DFT results

When TlScF₆ [R3̄] is calculated with DD-r2SCANH with spin-orbit coupling, the DD-r2SCANH minimum direct gap minus fundamental gap is 0.27 eV. When Mg2CdZnSe4 [Pmn21] is calculated with DD-r2SCANH with spin-orbit coupling, the DD-r2SCANH minimum direct gap minus fundamental gap is 0.00 eV.